First-principles data

Formula & Case & Method & Remark & Result \\
\hline
single-layer α-In$_2$Se$_3$ & at +4% biaxial strain, in a form that is polar, but stacked as AbBaC, on the polar form's lattice & r2SCAN+rVV10 & not checked against measurements & total energy minus that of the polar structure 3.38 meV per 5-atom cell \\
tetragonal (P42/nmc) ZrO2 with Ga on 12.5% of the cation sites and compensating vacancies on 3.12% of the O sites & clamped to the polar phase's (111) plane at -2% biaxial strain, in its own lowest orientation, one quasi-random Zr28Ga4O62 cell & PBEsol & the same calculation in r2SCAN+rVV10 missed its lab check; the tetragonal cell is distorted, and is tetragonal only on average & tr(ε^S)/3 (static, relative) 28.6; zero-frequency out-of-plane permittivity, strain-clamped, with the fourfold axis roughly 55° from the film normal 27.3; lowest principal clamped static permittivity ε^S 24.3; second-largest principal static permittivity at constant strain 28.2; largest principal static dielectric constant at fixed strain 33.4 \\